First-principles data

Task: estimate the r2SCAN+rVV10 result for Co_6 on clean β-Si3N4(0001) (unreacted with the surface) (remark: this method missed its lab check; an atom lies within the surface; the surface is metastable, as it has a lower form).
Answer: energy of the heaped or upright form less the flat-lying form 1.01 eV

Task: estimate the rev-vdW-DF2 result for crystalline Sn(NO3)4 (molecular crystal, space group P21/c, 4 formula units per primitive cell) (remark: this method missed its lab check on differences between like compounds).
Answer: Δ_subE_ZPE -3.5 kJ/mol

Task: estimate the transition-state theory on rev-vdW-DF2//r2SCAN+rVV10 result for the reaction nPrCOOH → C4H7O2* + H* (by O-H scission; nPrCOOH = butanoic acid) on pristine Cu(111) (0.88 nm² cell, gas at 10 Pa) (remark: this method missed its lab check on sticking probabilities; assumes that the H is carried off).
Answer: log10 of the net turnover frequency in s⁻¹ at 150 °C, neglecting competing reactions 0.0, log10 of the net turnover frequency in s⁻¹ at 250 °C, neglecting competing reactions 0.0, log10 of the net turnover frequency in s⁻¹ at 350 °C, neglecting competing reactions 0.1 and log10 of the net turnover frequency in s⁻¹ at 450 °C, neglecting competing reactions 0.1

Task: estimate the HSE06 on r2SCAN geometries result for an O atom (bonded to 3 Ga at 1.82 to 2.32 Å) in amorphous InGaO_x (In/Ga = 1/5) (defect-free, quenched sample 2) (remark: such values missed their lab check; a learned potential made the glass).
Answer: NQCC C_Q for ¹⁷O 5.20 MHz